Computed values

Crystal  Case  Theory  Remark  Result
the reaction CoH(PF3)4(g) + SiCl4(g) + 3/2 H2(g) → CoSi(s) + 4 PF3(g) + 4 HCl(g)  -  r2SCAN+rVV10//rev-vdW-DF2  this method missed its lab check, putting depositions too far uphill  reaction energy from total electronic energies 4.97 eV; ΔG_rxn (200 °C, each gas at 1 bar) 1.28 eV; ΔG_rxn (300 °C, each gas at 1 bar) 0.57 eV; ΔG_rxn (400 °C, each gas at 1 bar) -0.13 eV
H₂O adsorbed on H-terminated Ge(100)-(2×1) with one H per dimer atom  coverage 0.78 per nm², intact  HSE06-D3//r2SCAN+rVV10  not checked against measurements  adsorption energy (negative if bound) -0.24 eV
clean Cu(111)  bis(ethylcyclopentadienyl)ruthenium adsorbed on a full inhibitor layer of pyridine (bound by pyridine → C5H4N* + ½ H2; 4.7 per nm²), less one molecule per cell,, 1.48 nm² cell  transition-state theory on optB88-vdW//r2SCAN+rVV10  not checked against measurements; with estimated vibrations  Arrhenius desorption activation energy of the intact molecule at 250 °C 1.01 eV; 150 °C rate constant for desorption as the intact molecule, as log10(k/s⁻¹) 6.2; 250 °C rate constant for desorption as the intact molecule, as log10(k/s⁻¹) 8.5; 350 °C rate constant for desorption as the intact molecule, as log10(k/s⁻¹) 10.1
orthorhombic Hf0.5Zr0.5O2 between W(001) electrodes with 6.0 more O per nm²  W atom (bonded to 1 O at 2.02 Å and 9 W at 2.57 to 3.42 Å; in the electrode's outer plane that the polarization points towards) in a stack  r2SCAN ΔSCF  atoms' shifts narrowly missed their lab check; one small model of the interface; the stack has a lower, rebuilt form  binding energy of the tungsten 4f7/2 core level from the Fermi energy, calibrated using one experimental line 30.99 eV; W 4f binding energy shift relative to the average peak position in the electrode interior 0.00 eV